compound; space group; system; experiment; functional; result
tetragonal ordered InSb0.5As0.5; P-4m2; -; -; GGA-PBE; "mass density 5.362 g/cm³; average nearest-neighbor distance 2.749 Å; average nearest-neighbor distance around Sb (CN = 4) 2.840 Å; average nearest-neighbor distance around As (CN = 4) 2.718 Å"
β-HgS; F-43m; (1 1 0) surface plane, slab thickness = 16.7 Å; HgS (phase not stated): ionisation energy = 5.9 eV (photoelectric threshold); r²SCAN+rVV10; ionization potential (IP) 5.75 eV